According to r²SCAN, the (100) surface of ZrO2 [P42/nmc] (tetragonal structure, 18.0 Å slab, relaxed in the 1×1 cell, cut between atomic planes 1.80 Å apart, with Zr and O outermost on both sides) (remark: may depend on the slab's thickness; may be a surface state) has an energy to raise an electron from the highest filled state to the vacuum level of 5.85 eV. At the r²SCAN level, a (001)-oriented surface of tetragonal SiO2 [P4_12_12, No. 92] (α-cristobalite structure, 20.7 Å slab, relaxed in the 1×1 cell, cut between atomic planes 0.79 Å apart, with O outermost on both sides) (remark: may depend on the slab's thickness; the slab may have begun to change phase, so it may depend on the thickness; may be a surface state) shows an energy to raise an electron from the highest filled state to the vacuum level of 8.33 eV. At the r²SCAN level, a (110)-oriented surface of cubic CeO2 [Fm-3m, No. 225] (CaF2 prototype, stepped 15.4 Å slab in a 3.85 Å × 10.88 Å cell) (remark: may depend on the slab's thickness; may be a surface state) shows an energy to raise an electron from the highest filled state to the vacuum level of 5.79 eV. According to r²SCAN, (10-10) cleavage with Sb replacing N atoms at the fracture plane in hexagonal AlN [P6_3mc, No. 186] (wurtzite, 1.62 Sb atoms/nm² (1 per 4 primitive surface cells), charge-neutral supercell, cleaved across an interlayer spacing of 1.79 Å, both faces terminated by Al and N, Sb at the relaxed surface after cleavage) (remark: may depend on the slab's thickness; may be a surface state) has a vacuum-referenced binding energy of the highest occupied state of the Sb-bearing face of 4.83 eV.